formula  symmetry  case  theory  remark  result
(101)-oriented alpha-cristobalite SiO2 with a silanol number of 4.9 OH/nm2 (all single silanols)  -  reaction O-GaMe2* + H → O-GaMe(CH2)* + H2 (hydrogen abstraction by a radical; following O-H* + GaMe3 → O-GaMe2* + CH4; the grafted Ga is bonded to one O and one OH of the surface), lateral cell size 1.63 nm²  rev-vdW-DF2//r2SCAN+rVV10  not checked against measurements  reaction energy (from the separated reactants to the separated products) -0.16 eV; reaction energy (from the separated reactants to the adsorbed products, before desorption) -0.23 eV; desorption energy of the gaseous product 0.07 eV
FE HfO2(111) (Pca2_1) between (111)-oriented platinum plates with no voltage across them  -  film: 6 cation layers, single domain, electrodes: FCC Pt strained to film, interfaces: abrupt, polarization reference: cubic fluorite  PBEsol on r2SCAN+rVV10 geometries  the same calculation in HSE06 missed its lab check; an electrode reconstructed  electron barrier (interface that the polarization points away from) 2.37 eV; electron barrier (interface that the polarization points toward) 2.47 eV; hole barrier (interface that the polarization points away from) 2.01 eV; hole barrier (interface that the polarization points toward) 1.91 eV
amorphous Si36F8O68 representing fluorosilicate glass (SiOF) with 7 at.% F  -  reaction Si-O + H2O → Si-OH + H-O of one molecule with one Si-O bond, in the final state of the reaction at Si in 4-fold O coordination, cleaving a typical 1.62 Å bond to O that linked 2 Si at an angle of 150°  r2SCAN+rVV10  the glass is a bond-switching model  distance from the attacked Si to the leaving O 3.30 Å; distance from the attacked Si to the molecule's O 1.64 Å; distance from the molecule's O to the transferred H 1.64 Å; distance from the leaving O to the transferred H 0.98 Å
the reaction CH3C(O)CC(CH2)O* + O* → CH3C(O)CC(CH)O* + OH* on Ir(211)  -  -  harmonic transition-state theory on optB88-vdW//rev-vdW-DF2  the same calculation in rev-vdW-DF2 missed its lab check on barriers  log10 of the forward rate constant in s⁻¹ (200 °C, per site at unit coverages) -2.9; log10 of the forward rate constant in s⁻¹ (300 °C, per site at unit coverages) -0.2; log10 of the forward rate constant in s⁻¹ (400 °C, per site at unit coverages) 1.7; log10 of the backward rate constant in s⁻¹ (300 °C, per site at unit coverages) 0.8
gas-phase reaction LiH → Li + H  -  -  PBE0-D3(BJ)  -  Li-H distance to the leaving ligand in the reactant 1.600 Å; total Wiberg-Mayer bond order to the leaving ligand 0.64; relaxed force constant of the bond that breaks 103 N/m; Bader charge on the leaving ligand in the reactant -0.89 e; electronic dissociation energy to unrelaxed fragments 219 kJ/mol
BH2* → BH* + H* on Cu(111)  -  -  harmonic transition-state theory on rev-vdW-DF2  this method missed its lab check on barriers  log10 of the forward rate constant in s⁻¹ (200 °C) 8.2; log10 of the forward rate constant in s⁻¹ (300 °C) 9.0; log10 of the forward rate constant in s⁻¹ (400 °C) 9.6; log10 of the backward rate constant in s⁻¹ (300 °C, per site at unit coverages) 11.2
4H-SiC  #186  H_i-Cl_C associate, 4H polytype, charge -1, spin 1/2, on the hexagonal site of C, about C1 symmetry, nucleus: Cl with 3 Si at 2.15 to 2.47 Å, part of the defect, 2.47 Å from the atom with the most spin  r2SCAN on HSE06 geometries  -  quadrupole coupling eQVzz/h of ³⁵Cl -18.4 MHz; net spin on the atom (in its Voronoi cell) 0.019 electrons
gaseous AsMe3  -  name: trimethylarsine  CCSD(T)//ωB97X-D3(BJ)  -  vertical ionization energy 8.67 eV; adiabatic ionization energy 8.02 eV
rhombohedral BaTiO3  R3m  Ga on Ti's site  DD-RSH-CAM  -  distance from the Ga atom to its nearest neighbour, O (charge +1) 1.85 Å; displacement of the Ga atom from the lattice site (charge +1) 0.23 Å; distance from the Ga atom to its nearest neighbour, O (charge 0) 1.96 Å; displacement of the Ga atom from the lattice site (charge 0) 0.23 Å; distance from the Ga atom to its nearest neighbour, O (charge -1) 1.98 Å; displacement of the Ga atom from the lattice site (charge -1) 0.06 Å
isolated F⁰–Nb⁰ atom pair  -  energy: CM frame, scattering: classical, potential: repulsive part, state: lowest found  scalar-relativistic PBE0  not checked against measurements  momentum-transfer cross section (at 100 eV) 2.68 Å²; momentum-transfer cross section (at 300 eV) 1.65 Å²; momentum-transfer cross section (at 1000 eV) 0.845 Å²; momentum-transfer cross section (at 3000 eV) 0.383 Å²
the reaction 1/2 [RhCl(PF3)2]2(g) + 1/6 (CH3)2NNH2(g) → Rh(s) + 2 PF3(g) + 1/3 HCN(g) + HCl(g)  -  -  ωB97M-V with measured sublimation enthalpies  this method missed its lab check  reaction enthalpy at 298 K 0.93 eV
a free-standing (101) film of 5 cation layers cut from rutile (P42/mnm) GeO2  -  bare  r2SCAN+rVV10  not checked against measurements  spacing between cation layers 1 and 2 (counted from the surface, mean of both faces) 2.401 Å; spacing between cation layers 2 and 3 (counted from the surface, mean of both faces) 2.415 Å
HCOOH on a β-Si3N4(0001) substrate with NH2 and NH areal densities of 6.0 and 6.0 nm⁻², respectively  -  undissociated, 0.67 molecules/nm²  r2SCAN+rVV10  -  deformation energy of the surface 0.20 eV; deformation energy of the adsorbate 0.23 eV; interaction energy of the deformed adsorbate and surface -1.19 eV; nonlocal dispersion term of the adsorption energy -0.14 eV; zero-point energy change on adsorption -0.01 eV; highest harmonic wavenumber of the adsorbate 2964 cm-1
vacancy-compensated antipolar Pbca-ZrO2 (3.12 cation% La, 3.12 cation% Y, 1.56% of O sites vacant)  -  fully relaxed Zr30LaYO63 supercell, one special quasi-random structure  r2SCAN+rVV10  -  volume per cation site 34.10 Å³
the gas-phase dissociative electron attachment e⁻ + ZrCl(NH2)2 → ZrCl(NH2)⁻ + NH2  -  -  ωB97M-V//ωB97X-D3(BJ)  not checked against measurements  thermochemical threshold energy at 0 K 3.56 eV
Hacac adsorbed on Al/Rh-terminated RhAl(110)  -  Hacac: acetylacetone (enol)  r2SCAN+rVV10//rev-vdW-DF2  the same calculation in rev-vdW-DF2 missed its lab check  adsorption energy (negative if bound) -1.42 eV; formation energy (against CH4(g), H2O(g) and H2(g)) 4.60 eV
TiN(111) with θ(O) = 1 at the next N sites and θ(H) = 1/3 on top of the O  -  H2 adsorbed, slab cell with a surface area of 0.93 nm²  transition-state theory on r2SCAN+rVV10  not checked against measurements  log10 of the prefactor of molecular desorption in s⁻¹ (250 °C) 12.7; log10 of the rate constant of molecular desorption in s⁻¹ (150 °C) 12.8; log10 of the rate constant of molecular desorption in s⁻¹ (250 °C) 12.8; log10 of the rate constant of molecular desorption in s⁻¹ (350 °C) 12.8; log10 of the rate constant of molecular desorption in s⁻¹ (450 °C) 12.7
HCO* → CH* + O* on Mo(111)  -  -  RPBE//rev-vdW-DF2  not checked against measurements  reaction energy (each species adsorbed separately) -1.19 eV
gaseous Cu(C7H10F6NO)2 (C7H10F6NO has SMILES CNC(C)CC([O-])(C(F)(F)F)C(F)(F)F)  -  from the crystal with space group P2/c, 2 formula units per primitive cell  rev-vdW-DF2  -  dipole moment 1.98 D; lowest harmonic wavenumber 22 cm-1; mean Cu-O bond length 1.916 Å; mean Cu-N bond length 2.044 Å
Si0.5Ge0.5(100)-(2×1), one Cl per dimer atom, with 4.9 Cl per nm² then replaced by F  -  removal of one surface atom as SiF3(g), A = 1.23 nm² per surface cell  rev-vdW-DF2//r2SCAN+rVV10  not checked against measurements; a rebuilt layer, which a real surface needn't reach; an upper bound; one random arrangement of the alloy  removal energy (at the easiest site found, with any ligands taken from the surface) 2.55 eV
amorphous InGaZnO4 quenched at 3 K/ps  -  Ga atom (bonded to 4 O at 1.79 to 1.92 Å), sample 5, generated by quenching, no defect introduced  HSE06 on r2SCAN geometries  such values missed their lab check; a learned potential made the glass; the sign means little, as η is near 1  quadrupole coupling C_Q of ⁷¹Ga -26.7 MHz
gaseous CrO2H2  -  name: dihydridodioxochromium  ωB97X-D3(BJ)  -  Cr-O distance (center to ligand) 1.533 Å; Cr-H distance (center to ligand) 1.568 Å; H-Cr-H angle 124 degrees; H-Cr-O angle 105 degrees; O-Cr-O angle 112 degrees
Cl in place of one Ru atom 2.1 Å below the Ru(0001) surface  -  -  r2SCAN+rVV10 on rescaled rev-vdW-DF2 geometries  the same calculation in rev-vdW-DF2 missed its lab check on pure metals  substitution energy (Cl taken from gaseous HCl minus ½ H2, Ru returned to solid Ru) 4.56 eV; segregation energy (from the like site 4.2 Å deep, negative if this site is favored) 0.03 eV
gaseous GeH(SiH3)  -  name: hydrido(silyl)germanium  binary-encounter-Bethe (BEB) theory on Hartree-Fock orbitals with an ωB97M-V threshold  not checked against measurements  peak total electron-impact ionization cross section 9.21 Å²; electron energy at the peak of the ionization cross section 54 eV
formation of the InF2(C2H4)⁺/F⁻ ion pair in electron collisions with free InF3(C2H4) molecules  -  -  B2GP-PLYP-D3(BJ)//ωB97X-D3(BJ)  not checked against measurements  thermochemical threshold energy at 0 K 9.02 eV
ScRh6P4  P-6  r2SCAN structure  r2SCAN with spin–orbit coupling  -  mean Fermi velocity 2.61 ×10⁵ m/s
a-GaZnO (Ga:Zn = 5:1)  -  O atom (bonded to 2 Ga and 2 Zn at 1.85 to 2.38 Å), sample 2, generated by quenching, no defect introduced  LAK on r2SCAN geometries  such values missed their lab check; a learned potential made the glass  quadrupole coupling C_Q of ¹⁷O -4.41 MHz
Cl substituting for Al at the metastable form of the coincidence interface of NiAl(110) with N-terminated wurtzite AlN(000-1)  -  area per solute 0.93 nm², supercell with 8:11 surface cells, rotation angle 12.4°, in-plane strains in AlN of 3.7% and -2.7%  RPBE  the same calculation in r2SCAN missed its lab check; an idealized interface, with no sites tried inside the AlN; the clean interface may be only metastable; the conductor would break within itself first; the fracture surfaces are metastable  Rice-Wang change in the work of separation per solute atom (negative if embrittling) (solute on the NiAl fracture surface) -3.04 eV
interstitial O near the a-Al2O3/a-InGa3Zn2O8 interface  -  1.6 Å from interface 2 in a-InGa3Zn2O8, bonded to 1 O for q = +2 and to 2 Ga + 1 Zn for q = -2  DFT-HSE06  one site in one model; a metastable level; the glass itself may hold the carrier; includes a wider rearrangement of the stack; this method missed its lab check; includes rebonding  mass-weighted displacement ΔQ between the charge states (0/-1) 8.1 amu^½ Å
Cu2O(100) with 5.6 bridging OH/nm² (model of native copper oxide)  -  reaction [C2H3O2]* + Ru(tmm)(CO)3 → [C2H3O2]Ru(tmm)(CO)2* + CO (Ru(tmm)(CO)3 = tricarbonyl(trimethylenemethane)ruthenium) at a full inhibitor layer of acetic acid (bound by AcOH + OH* → C2H3O2* + H2O; 5.6 per nm²), surface cell area 1.43 nm², p = 10 Pa  transition-state theory on optB88-vdW//r2SCAN+rVV10  not checked against measurements; the separated products may be too high; with estimated vibrations  log10 of the rate constant of desorption of the gaseous product in s⁻¹ (250 °C) 12.5
dissociation of adsorbed SiH2Cl2 into adsorbed SiH2Cl and Cl on the Si-terminated C54-TiSi2(111) surface precovered with 3.7 N(CH3)2/nm²  -  lateral cell area: 1.36 nm²  optB88-vdW//rev-vdW-DF2  the same calculation in rev-vdW-DF2 missed its lab check on clean surfaces' barriers; the layer rearranges into a higher form than its reference, and a lower one may exist  reverse activation barrier from the separately adsorbed products 1.15 eV; energy of the transition state relative to the gas-phase reactant 0.58 eV
Si2ON2  Cmc21  C on N's site  DFT-HSE06  not checked against measurements  lowest stable charge -1 e